DFT results

Within transition-state theory on r2SCAN+rVV10, a single HF molecule on a suspended graphene membrane with one hydrogen-passivated pore (six atoms of one ring removed, 6 edge sites, one H per site) (remark: not checked against measurements; rough, by a factor of ten or more; no tunnelling) is found to have a log10 of the number of permeation-barrier crossings per pore per second from feed gas at 1 bar and 25 °C of -6.5, a log10 of the frequency factor in s⁻¹ for passage through a single pore from the gas at 1 bar, 25 °C of 4.5, a log10 of the number of permeation-barrier crossings per pore per second from feed gas at 1 bar and 400 °C of 0.2 and a log10 of the frequency factor in s⁻¹ for passage through a single pore from the gas at 1 bar, 400 °C of 5.0.